Computed values

compound; symmetry; method; remark; energy relative to the C2 structure [meV/atom]
SiO2; I41/amd; rigid-ion Morse (force field); doubtful: it relaxed to a cell whose proportions differ from the given one's by over 8%; 65.36